Computed values

Q: What does BEEF-vdW give for a (100)-oriented surface of orthorhombic LaBiO3 in Pnma (slab thickness = 6.5 Å) (remark: doubtful: it includes the strain energy of another functional's geometry)?
A: The surface energy γ is 0.72 J/m^2.